First-principles data

Na3F2Cl in Immm, Immm ordering
functional: DFT-PBEsol
volume: 16 Å³/atom